crystal & space group & system & functional & CBM effective mass [mₑ] \\
\hline
Li$_4$TaBiNb$_2$O$_{12}$ & #146 & +3% [0001] uniaxial strain, lateral dimensions fixed & rev-vdW-DF2 & 2.31 \\